Calculated properties

BaS$_2$F$_{10}$ in C2/c was studied in r²SCAN+rVV10, where its phonon cut-off frequency ν$_{max}$ equals 823 cm⁻¹, its maximum longitudinal phonon frequency at the Gamma point equals 823 cm⁻¹, its average phonon frequency ⟨ω⟩ equals 309 cm⁻¹, its Debye temperature from the first moment of the phonon density of states equals 593 K, its maximum phonon gap equals 34 cm⁻¹ and its zero-point vibrational energy equals 57.5 meV atom⁻¹.